{"compound": "gas-phase reaction OsO → Os + O", "method": "r2SCAN-D4//PBE0-D3(BJ)", "remark": "not checked against measurements; spin-orbit coupling is treated only roughly; a ground state's spin is unsure", "ΔH_diss(298 K) of the bond [kJ/mol]": 546.9}
{"compound": "the 180° domain wall on (11-20) in wurtzite InN", "system": "the armchair inversion boundary, at -4% biaxial strain across the polar axis", "method": "r2SCAN+rVV10", "remark": "this method missed its lab check; one structure has almost no gap", "interfacial expansion normal to the DW [pm]": 8}
{"compound": "WF6* + Si* -> WF5* + SiF* on W (110)", "method": "harmonic transition-state theory on r2SCAN+rVV10//rev-vdW-DF2", "remark": "the same calculation in rev-vdW-DF2 missed its lab check on barriers", "log10 of the backward rate constant in site⁻¹ s⁻¹ at 300 °C and unit coverages": -14.4}
{"compound": "the gas-phase silylation Ir(EtCp)(cod) + SiH4 → Ir(SiH3)(cod) + EtCpH", "system": "EtCpH: 1-ethylcyclopentadiene, cod: 1,5-cyclooctadiene", "method": "r2SCAN-D4//ωB97X-D3(BJ)", "remark": "not checked against measurements", "singlet TS enthalpy at 298 K with respect to the isolated reactants (step 2 of 2) [kJ/mol]": 105.4}
{"compound": "gas-phase reaction BiH3 → BiH2 + H", "method": "a collision-limit estimate on r2SCAN-D4//PBE0-D3(BJ)", "remark": "not checked against measurements", "log10(k∞,max/s⁻¹) at 200 °C": -9.8, "log10(k∞,max/s⁻¹) at 300 °C": -5.2, "log10(k∞,max/s⁻¹) at 400 °C": -1.9}
{"compound": "a-SiO2 with an OH site density of 4.1 sites/nm²", "system": "reaction O-H* + MoCl5 → O-MoCl4* + HCl at a full inhibitor layer of benzotriazole (bound by benzotriazole + OH* → C6H4N3* + H2O; 2.1 per nm²), 1.45 nm² cell", "method": "HSE06-D3(BJ)//r2SCAN+rVV10", "remark": "not checked against measurements; one patch of a glass that a learned potential made; the slab has a lower form", "ETS relative to the separated reactants [eV]": 0.02, "activation barrier relative to the adsorbed state [eV]": 1.06, "shift of the transition-state energy by the inhibitor, inhibited less uninhibited surface, each at its best site [eV]": 0.53, "reaction energy to the adsorbed products, relative to the separated reactants [eV]": -0.27, "reaction energy to the fully separated products, referenced to the separated reactants [eV]": -0.37}
{"compound": "gaseous WF3Cl3⁺", "system": "doublet, cation of: trichlorotrifluorotungsten", "method": "ωB97X-D3(BJ)", "stockholder (Hirshfeld) charge on W [e]": 0.86, "least positive Hirshfeld partial charge among the fluorine atoms [e]": -0.11, "highest q_Hirshfeld among the F atoms [e]": -0.08, "least positive Hirshfeld partial charge among the chlorine atoms [e]": 0.14, "highest q_Hirshfeld among the Cl atoms [e]": 0.16, "net Hirshfeld spin population at the W site": 0.00}
{"compound": "amorphous InGaZnO4 cooled from the melt at 3 K/ps", "system": "In atom (bonded to 6 O; to 5 O without the defect; 3.35 Å from the defect) at interstitial H (charge -1; as H on metal; nearest metals Zn at 1.6 Å, In at 1.8 Å, In at 3.4 Å, In at 3.4 Å and Zn at 3.4 Å)", "method": "LAK on r2SCAN geometries", "remark": "such values missed their lab check, which had only other elements; a learned potential made the glass; usually not the lowest form at this charge; includes a lasting rearrangement of the glass", "¹¹⁵In NQCC (C_Q) [MHz]": 281}
{"compound": "Ti_S (inner site) in free-standing monolayer TiS3", "method": "rev-vdW-DF2", "remark": "a shallow level, mostly set by the cell's size; depends on the cell's size; the same atoms are lower as another defect; such values missed their lab check", "donor level (0/+1) above Ev [eV]": 0.15, "donor level (0/+1) below Ec [eV]": 0.15, "position of the +1/0 defect transition level relative to E_vac [eV]": -5.43}
{"compound": "clean Si-Co-Si trilayer-terminated CoSi2(111)", "system": "C atom (in C5MoO5; bonded to O and Mo; one of 5 alike) of reacted Mo(CO)6 (split into C5MoO5 (on Co and Si) and CO (on Co)), coverage 0.91 per nm²", "method": "r2SCAN on r2SCAN+rVV10 geometries", "remark": "other products may be lower", "ground-state Bader charge of C [e]": 0.83, "Bader atomic charge q(C) in the core-hole final state, hole charge counted [e]": 0.22, "adsorbate Bader electron gain in the core-hole state (overstates charge transfer)": 0.84, "initial-state C 1s CLS range over like atoms (max − min) [eV]": 0.11}
{"compound": "amorphous multicomponent oxide with In, Ga and Zn cations in a mole ratio of 3:1:2", "system": "O atom (bonded to 2 In and 1 Ga; to 1 In, 1 Ga and 1 Zn without the defect; 3.98 Å from the defect) at an O vacancy holding one H (charge -1; as H on metal; the missing O was bonded to 1 In, 1 Ga and 2 Zn; nearest metals Zn at 1.9 Å, Ga at 1.9 Å, Zn at 2.4 Å, In at 3.2 Å and Ga at 3.4 Å)", "method": "HSE06 on r2SCAN geometries", "remark": "such values missed their lab check; a learned potential made the glass; it may ionize in a larger cell; metals trap two of the electrons, and in HSE06 such forms are almost never as stable as charge +1", "¹⁷O C_Q [MHz]": 5.18}
{"compound": "bare Cu(111)", "system": "reaction C6H4N3* + H2O → benzotriazole + OH* at a full inhibitor layer of benzotriazole (bound by benzotriazole → C6H4N3* + ½ H2; 4.7 per nm²), 1.48 nm² cell", "method": "RPBE//r2SCAN+rVV10", "remark": "r2SCAN+rVV10 missed its lab check on layers' densities and losses; includes a rearrangement of the surface", "activation barrier relative to the adsorbed state [eV]": -0.02}
{"compound": "hydroxylated m-ZrO2(-111) with 4.5 bridging OH/nm²", "system": "reaction O-H* + Ru(EtCp)2 → O-Ru(EtCp)* + EtCpH (Ru(EtCp)2 = bis(ethylcyclopentadienyl)ruthenium) at a full inhibitor layer of butanethiol (bound by BuSH + OH* → C4H9S* + H2O; 3.0 per nm²), 1.33 nm² cell, gas at 10 Pa", "method": "transition-state theory on ωB97M-V//r2SCAN+rVV10", "remark": "not checked against measurements; from a constrained structure, not a true saddle; other bonds change too; with estimated vibrations", "common logarithm of the net per-site reaction rate in s⁻¹ at 150 °C, competition from other reactions ignored": -36.9, "common logarithm of the net per-site reaction rate in s⁻¹ at 250 °C, competition from other reactions ignored": -30.2, "common logarithm of the net per-site reaction rate in s⁻¹ at 350 °C, competition from other reactions ignored": -25.7}
{"compound": "SiO2 on Si0.75Ge0.25(110) strained to Si", "system": "Si dangling bond (backed by three Si, a centre of the Pb family) near the interface, 0.9 Å into the Si0.75Ge0.25 from interface 1, total charge 0, reaction: Si• + HCl → Si-Cl + H", "method": "HISS + transition-state theory with a kT/h prefactor", "remark": "one path at one site in one model; the released atom ends up bonded, not free; not checked against measurements", "log10 of the forward rate constant (s⁻¹) from the ZPE-corrected barrier at 125 °C": 10.9, "log10 of the forward rate constant (s⁻¹) from the ZPE-corrected barrier at 400 °C": 11.9}
{"compound": "PdYGe", "space_group": "No. 44", "system": "r2SCAN structure, axes a < c < b", "method": "r2SCAN with spin–orbit coupling", "Sharvin conductance per unit area through the (001) plane [×10¹⁵ S/m²]": 0.209, "Sharvin conductance per unit area through the (100) plane [×10¹⁵ S/m²]": 0.419, "Sharvin conductance per unit area through the (010) plane [×10¹⁵ S/m²]": 0.197, "Sharvin conductance per unit area through the (110) plane [×10¹⁵ S/m²]": 0.413, "Sharvin conductance per unit area through the (101) plane [×10¹⁵ S/m²]": 0.380, "Sharvin conductance per unit area through the (011) plane [×10¹⁵ S/m²]": 0.212}
{"compound": "bare TiN(100)", "system": "surface Ti atom (bonded to 5 N, and to C of the adsorbate; 0.1 Å below the adsorbate-free surface's top heavy atom) beside intact adsorbed AlEt3, coverage 0.86 per nm²", "method": "RPBE ΔSCF on r2SCAN+rVV10 geometries", "remark": "its lab check passed, but had no case like this", "Ti 2p3/2 binding energy shift relative to the substrate peak [eV]": 0.03}